When Sr5BiNi2O10 [I4/mmm] is calculated with r2SCAN+U, the Bi-site Vzz is -46.4 ×10²¹ V/m², the ηQ(Bi) is 0.00, the Bi NQCC (absolute value) is 473 MHz, the highest pure quadrupole resonance frequency of bismuth is 78.9 MHz, the Ni-site Vzz is 2.93 ×10²¹ V/m² and the ηQ(Ni) is 0.00. We ran r2SCAN+U on MgCo4O8 [R3m] and found that its Mg-site Vzz is -1.46 ×10²¹ V/m², its ηQ(Mg) is 0.00, its Mg NQCC (absolute value) is 7.04 MHz and its highest pure quadrupole resonance frequency of magnesium is 2.11 MHz. We ran r2SCAN+rVV10 on C6H18Cl2N6Pt [P2_1/c] and found that its Cl-site Vzz is 19.1 ×10²¹ V/m², its ηQ(Cl) is 0.19, its Cl NQCC (absolute value) is 37.8 MHz and its highest pure quadrupole resonance frequency of chlorine is 19.0 MHz. We ran DFT-r2SCAN on CeCuNpS4 [P21/m] and found that its Cu-site Vzz is 3.51 ×10²¹ V/m², its ηQ(Cu) is 0.91, its Cu NQCC (absolute value) is 18.7 MHz and its highest pure quadrupole resonance frequency of copper is 10.5 MHz. When Ir2PdAl8 [Immm] is calculated with DFT-r2SCAN, the Pd-site Vzz is 4.32 ×10²¹ V/m², the ηQ(Pd) is 0.54, the Pd NQCC (absolute value) is 68.9 MHz and the highest pure quadrupole resonance frequency of palladium is 19.7 MHz. When Pb4MgTiNb2O12 [Pmm2] is calculated with DFT-r2SCAN, the Mg-site Vzz is -0.27 ×10²¹ V/m², the ηQ(Mg) is 0.10, the Mg NQCC (absolute value) is 1.31 MHz, the highest pure quadrupole resonance frequency of magnesium is 0.392 MHz, the Ti-site Vzz is 2.60 ×10²¹ V/m² and the ηQ(Ti) is 0.47. When BaPa(PO4)2 [C2/c] is calculated with DFT-r2SCAN, the Ba-site Vzz is -9.06 ×10²¹ V/m², the ηQ(Ba) is 0.28, the Ba NQCC (absolute value) is 51.7 MHz, the highest pure quadrupole resonance frequency of barium is 26.2 MHz, the P-site Vzz is -0.62 ×10²¹ V/m² and the ηQ(P) is 0.68. When Ni2Pt8Cu [C2/m] is calculated with DFT-r2SCAN, the Ni-site Vzz is 4.49 ×10²¹ V/m², the ηQ(Ni) is 0.47, the Ni NQCC (absolute value) is 17.6 MHz, the highest pure quadrupole resonance frequency of nickel is 9.10 MHz, the Cu-site Vzz is -0.31 ×10²¹ V/m² and the ηQ(Cu) is 0.62. When 1T-TiS2 [P-3m1] is calculated with r2SCAN+rVV10, the Ti-site Vzz is -1.73 ×10²¹ V/m², the ηQ(Ti) is 0.00, the Ti NQCC (absolute value) is 10.4 MHz, the highest pure quadrupole resonance frequency of titanium is 2.22 MHz, the S-site Vzz is -1.17 ×10²¹ V/m² and the ηQ(S) is 0.00. When Li2CrTc3O8 [R3m] is calculated with r2SCAN+U, the Cr-site Vzz is -3.03 ×10²¹ V/m², the ηQ(Cr) is 0.00, the Cr NQCC (absolute value) is 11.0 MHz, the highest pure quadrupole resonance frequency of chromium is 5.50 MHz, the Tc-site Vzz is 9.77 ×10²¹ V/m² and the ηQ(Tc) is 0.40. When Cs2PuI2Cl4 [C2/m] is calculated with r2SCAN+U, the Cs-site Vzz is 1.66 ×10²¹ V/m², the ηQ(Cs) is 0.29, the Cs NQCC (absolute value) is 0.138 MHz, the highest pure quadrupole resonance frequency of cesium is 0.029 MHz, the I-site Vzz is 18.6 ×10²¹ V/m² and the ηQ(I) is 0.09. We ran DFT-r2SCAN on MnRh5Pd2 [I4/mmm] and found that its Mn-site Vzz is -0.07 ×10²¹ V/m², its ηQ(Mn) is 0.14, its Mn NQCC (absolute value) is 0.537 MHz, its highest pure quadrupole resonance frequency of manganese is 0.161 MHz, its Pd-site Vzz is 0.75 ×10²¹ V/m² and its ηQ(Pd) is 0.88. When Tl2Ag2MnO6 [C2/m] is calculated with DFT-r2SCAN, the Tl-site Vzz is 21.8 ×10²¹ V/m², the ηQ(Tl) is 0.41, the Ag-site Vzz is -18.6 ×10²¹ V/m², the ηQ(Ag) is 0.16, the Mn-site Vzz is -3.03 ×10²¹ V/m² and the ηQ(Mn) is 0.23. We ran r2SCAN+rVV10 on C11H16Cl2CuN4 [P-1] and found that its Cu-site Vzz is -9.59 ×10²¹ V/m², its ηQ(Cu) is 0.27, its Cu NQCC (absolute value) is 51.0 MHz and its highest pure quadrupole resonance frequency of copper is 25.8 MHz. We ran DFT-r2SCAN on Sc2HfNi4Ge2Si2 [Immm] and found that its Sc-site Vzz is -1.37 ×10²¹ V/m², its ηQ(Sc) is 0.71, its Sc NQCC (absolute value) is 7.31 MHz, its highest pure quadrupole resonance frequency of scandium is 1.48 MHz, its Hf-site Vzz is -2.91 ×10²¹ V/m² and its ηQ(Hf) is 0.49. When Rb5TlS4 [Pmmn] is calculated with r2SCAN+rVV10, the Tl-site Vzz is 4.06 ×10²¹ V/m² and the ηQ(Tl) is 0.59. When Ca3Ga4Ge2 [P-62m] is calculated with DFT-r2SCAN, the Ca-site Vzz is 1.50 ×10²¹ V/m², the ηQ(Ca) is 0.47, the Ca NQCC (absolute value) is 1.48 MHz, the highest pure quadrupole resonance frequency of calcium is 0.310 MHz, the Ge-site Vzz is -14.9 ×10²¹ V/m² and the ηQ(Ge) is 0.00. We ran DFT-r2SCAN on Y4PtTeS2 [P2/m] and found that its Te-site Vzz is 5.40 ×10²¹ V/m² and its ηQ(Te) is 0.21. When CaLaPd2P2 [P6_3/mmc] is calculated with DFT-r2SCAN, the Ca-site Vzz is -0.95 ×10²¹ V/m², the ηQ(Ca) is 0.00, the Ca NQCC (absolute value) is 0.934 MHz, the highest pure quadrupole resonance frequency of calcium is 0.200 MHz, the La-site Vzz is -1.24 ×10²¹ V/m² and the ηQ(La) is 0.00. We ran r2SCAN+U on CaCuPtO4 [Imma] and found that its Ca-site Vzz is -1.30 ×10²¹ V/m², its ηQ(Ca) is 0.08, its Ca NQCC (absolute value) is 1.29 MHz, its highest pure quadrupole resonance frequency of calcium is 0.276 MHz, its Cu-site Vzz is -14.3 ×10²¹ V/m² and its ηQ(Cu) is 0.22. We ran DFT-r2SCAN on HfH2S [R3m] and found that its Hf-site Vzz is 1.52 ×10²¹ V/m², its ηQ(Hf) is 0.00, its Hf NQCC (absolute value) is 124 MHz, its highest pure quadrupole resonance frequency of hafnium is 26.5 MHz, its S-site Vzz is 3.02 ×10²¹ V/m² and its ηQ(S) is 0.00. We ran r2SCAN+rVV10 on Rb2CuBr3 [Pnma] and found that its Cu-site Vzz is -1.94 ×10²¹ V/m², its ηQ(Cu) is 0.77, its Cu NQCC (absolute value) is 10.3 MHz and its highest pure quadrupole resonance frequency of copper is 5.65 MHz. We ran DFT-r2SCAN on La2RhSi [P2_1/m] and found that its Rh-site Vzz is -19.9 ×10²¹ V/m², its ηQ(Rh) is 0.72, its Si-site Vzz is 0.90 ×10²¹ V/m² and its ηQ(Si) is 0.61. When Sc4InC2S [P-6m2] is calculated with DFT-r2SCAN, the In-site Vzz is -33.0 ×10²¹ V/m², the ηQ(In) is 0.00, the In NQCC (absolute value) is 616 MHz, the highest pure quadrupole resonance frequency of indium is 103 MHz, the C-site Vzz is 0.41 ×10²¹ V/m² and the ηQ(C) is 0.00. When Al2(SeO3)3 [P6_3/m] is calculated with DFT-r2SCAN, the Al-site Vzz is 0.165 ×10²¹ V/m², the ηQ(Al) is 0.00, the Al NQCC (absolute value) is 0.586 MHz, the highest pure quadrupole resonance frequency of aluminum is 0.176 MHz, the Se-site Vzz is -38.6 ×10²¹ V/m² and the ηQ(Se) is 0.04. When Mo2C [Pnnm] is calculated with DFT-r2SCAN, the Mo-site Vzz is -5.48 ×10²¹ V/m², the ηQ(Mo) is 0.42, the Mo NQCC (absolute value) is 2.91 MHz, the highest pure quadrupole resonance frequency of molybdenum is 0.846 MHz, the C-site Vzz is -0.46 ×10²¹ V/m² and the ηQ(C) is 0.14. We ran r2SCAN+rVV10 on RaMg2Sb2 [P-3m1] and found that its Sb-site Vzz is -0.75 ×10²¹ V/m², its ηQ(Sb) is 0.00, its Sb NQCC (absolute value) is 9.89 MHz and its highest pure quadrupole resonance frequency of antimony is 2.97 MHz. When Li5SbS4 [Immm] is calculated with DFT-r2SCAN, the Sb-site Vzz is 2.87 ×10²¹ V/m², the ηQ(Sb) is 0.98, the Sb NQCC (absolute value) is 37.7 MHz and the highest pure quadrupole resonance frequency of antimony is 10.0 MHz. When NiAs-type CuSn is calculated with DFT-r2SCAN, the Cu-site Vzz is -3.32 ×10²¹ V/m², the ηQ(Cu) is 0.00, the Cu NQCC (absolute value) is 17.7 MHz, the highest pure quadrupole resonance frequency of copper is 8.83 MHz, the Sn-site Vzz is 7.11 ×10²¹ V/m² and the ηQ(Sn) is 0.00. When Ca2Mg3In [R-3m] is calculated with DFT-r2SCAN, the Ca-site Vzz is -0.94 ×10²¹ V/m², the ηQ(Ca) is 0.00, the Ca NQCC (absolute value) is 0.928 MHz, the highest pure quadrupole resonance frequency of calcium is 0.199 MHz, the Mg-site Vzz is -0.31 ×10²¹ V/m² and the ηQ(Mg) is 0.23. When RhSnSb [P21/c] is calculated with DFT-r2SCAN, the Rh-site Vzz is 7.58 ×10²¹ V/m², the ηQ(Rh) is 0.75, the Sn-site Vzz is -21.4 ×10²¹ V/m², the ηQ(Sn) is 0.25, the Sb-site Vzz is 17.5 ×10²¹ V/m² and the ηQ(Sb) is 0.84. We ran DFT-r2SCAN on DyNi12B6 [R-3m] and found that its B-site Vzz is 0.60 ×10²¹ V/m², its ηQ(B) is 0.47, its B NQCC (absolute value) is 0.586 MHz and its highest pure quadrupole resonance frequency of boron is 0.304 MHz.